PBEsol run on Cr:ZrO2 in the antipolar Pbca phase, 6.25 cation% Cr, with compensating V_O on 1.56% of O sites, relaxed lattice parameters and positions (zero stress), one Zr30Cr2O63 SQS, no configurational averaging (remark: not checked against measurements) finished: calculated VBM–CBM gap (counting any defect levels) = 1.7 eV
HSE06 run on tetragonal HfO2 (P42/nmc) with cation sites 6.25% occupied by Al and O sites 1.56% vacant for compensation and 1.56% vacant uncompensated, relaxed lattice parameters and positions (zero stress), one Hf30Al2O62 SQS, no configurational averaging (remark: not checked against measurements; the tetragonal cell is distorted, and is tetragonal only on average) finished: calculated VBM–CBM gap (counting any defect levels) = 2.6 eV
HSE06 on r2SCAN+rVV10 geometries run on polar orthorhombic (Pca2_1) Hf0.5Zr0.5O2, Al on 6.25% of cation sites, compensating O vacancies on 1.56% of O sites, uncompensated O vacancies on 1.56% of O sites, σ = 0, Hf15Zr15Al2O62 SQS (one configuration), homogeneous P reversal through P4_2/nmc (remark: the tetragonal structure is distorted) finished: calculated VBM–CBM gap (at the transition state) = 2.1 eV
PBEsol run on Sc-doped wurtzite GaN with Sc on 16.7% of cation sites, (0001) film, biaxial strain ε = +2%, one quasi-random cation arrangement in a Ga40Sc8N48 cell (remark: the same calculation in HSE06 missed its lab check) finished: calculated VBM–CBM gap (counting any defect levels) = 2.0 eV
HSE06 on r2SCAN+rVV10 geometries run on Sr-doped layered hexagonal ZnO (8.33% of cation sites, layers held flat), relaxed lattice parameters and positions (zero stress), one Zn44Sr4O48 SQS, no configurational averaging (remark: this method missed its lab check) finished: calculated VBM–CBM gap (counting any defect levels) = 2.8 eV
HSE06 on r2SCAN+rVV10 geometries run on polar orthorhombic (Pca21) Hf0.5Zr0.5O2 with Y on 6.25% of the cation sites and compensating vacancies on 1.56% of the O sites, coherent with the (111) plane of the polar phase at +2% biaxial strain, in its own most stable orientation, one SQS supercell (Hf15Zr15Y2O63) (remark: not checked against measurements) finished: calculated VBM–CBM gap (counting any defect levels) = 5.0 eV
HSE06 on r2SCAN+rVV10 geometries run on Ni:HfO2 in the antipolar Pbca phase, 6.25 cation% Ni, with compensating V_O on 3.12% of O sites, relaxed lattice parameters and positions (zero stress), one Hf30Ni2O62 SQS, no configurational averaging (remark: not checked against measurements) finished: calculated VBM–CBM gap (counting any defect levels) = 4.4 eV
HSE06 on r2SCAN+rVV10 geometries run on polar orthorhombic (Pca21) Hf0.5Zr0.5O2 with Y on 6.25% of the cation sites and Ta on 6.25% of the cation sites, stress-free, one quasi-random Hf14Zr14Y2Ta2O64 cell, lowest unconstrained path found for polarization reversal in 32 formula units finished: calculated VBM–CBM gap (at the transition state) = 5.5 eV
HSE06 on r2SCAN+rVV10 geometries run on non-polar orthorhombic (Pbcn) HfO2 with Si on 6.25% of the cation sites, stress-free, one quasi-random Hf30Si2O64 cell (remark: not checked against measurements) finished: calculated VBM–CBM gap (counting any defect levels) = 6.3 eV
r2SCAN+rVV10 run on 180° DW on (31-40) in wurtzite-type InN, stepped IDB* (a kink each 3½ cells), propagating through movement of those kinks (remark: not checked against measurements; one structure has almost no gap; small changes of the gap are unreliable) finished: calculated VBM–CBM gap (of a single domain, on the supercell's k-mesh) = 0.1 eV, calculated VBM–CBM gap (with the walls, on the supercell's k-mesh) = 0.1 eV, E_VBM − E_VBM(single domain) = 0.01 eV, CBM relative to the single-domain CBM = 0.02 eV
HSE06 on r2SCAN+rVV10 geometries run on Ga-doped rocksalt AlN with 16.7% of the cation sites substituted, relaxed lattice parameters and positions (zero stress), one Al40Ga8N48 SQS, no configurational averaging (remark: this method missed its lab check) finished: calculated VBM–CBM gap (counting any defect levels) = 4.9 eV
r2SCAN run on wurtzite-structure AlN, film orientation (0001), biaxial strain ε = -3% (remark: the same calculation in HSE06 missed its lab check) finished: calculated VBM–CBM gap = 5.3 eV
HSE06 on r2SCAN+rVV10 geometries run on polar Pca2₁ phase of HfO2 with 6.25 cat.% Si, +1% biaxially strained (001) film, disorder represented by a single Hf30Si2O64 SQS, concerted polarization flip via Pbcm as the oxygens pass between cations from one side of their plane to the other (remark: the polar phase is strongly distorted) finished: calculated VBM–CBM gap (at the transition state) = 5.6 eV
HSE06 on r2SCAN+rVV10 geometries run on Ca-doped m-Hf0.5Zr0.5O2 (P21/c), 6.25 cat% Ca, with 3.12% compensating O vacancies, coherent with the (111) plane of the polar phase at 0% biaxial strain, in its own most stable orientation, one SQS supercell (Hf15Zr15Ca2O62) (remark: not checked against measurements; the monoclinic phase is strongly distorted) finished: calculated VBM–CBM gap (counting any defect levels) = 5.2 eV
HSE06 on r2SCAN+rVV10 geometries run on polar orthorhombic (Pca21) HfO2 with Sc on 6.25% of the cation sites and compensating vacancies on 1.56% of the O sites, (111) film, biaxial strain ε = +2%, one quasi-random cation arrangement in a Hf30Sc2O63 cell (remark: not checked against measurements) finished: calculated VBM–CBM gap (counting any defect levels) = 5.1 eV
HSE06 run on polar orthorhombic (Pca21) ZrO2 with Ba on 3.12% of the cation sites and Nb on 6.25% of the cation sites, stress-free, one quasi-random Zr29Nb2BaO64 cell (remark: not checked against measurements) finished: calculated VBM–CBM gap (counting any defect levels) = 4.6 eV